Simulation summary

Task: estimate the RPBE result for VCoSi [Pnma] (-2% biaxial strain in the (100) plane).
Answer: density of states within about 0.4 eV of the Fermi energy 0.722 states/eV per atom